Simulation summary

- baddeleyite (zirconia), complex formed by a substitutional C impurity at the O site and a substitutional Hf impurity at the Zr site, charge +1, spin 1/2, on the O site with 3 Zr at a mean 2.09 Å, about C1 symmetry, nucleus: Zr with 7 O at 2.04 to 2.29 Å, 3.15 Å from the atom with the most spin: PBEsol on HSE06 geometries (remark: the isotropic part lacks core polarization) anisotropic component (A∥ − A_iso)/2 of the ⁹¹Zr hyperfine tensor -2.45 MHz